Computed values

## tetragonal Cs₅AuSeI₂ (space group #129)
r2SCAN+rVV10 results
first-step mass loss due to I release: 4.8 %